DFT results

| Formula | System | Functional | Remark | Segregation energy from the fifth atomic layer to the top atomic layer, with that site's H gone to the gas as ½ H2 (negative if favourable) [eV] |
|---|---|---|---|---|
| H-saturated 4H-SiC(11-20) | neutral N atom on Si's site, 1.07 nm² cell | HSE06-D3(BJ)//r2SCAN+rVV10 | r2SCAN+rVV10 missed its lab check; the dopant has lost some of that site's bonds | -3.22 |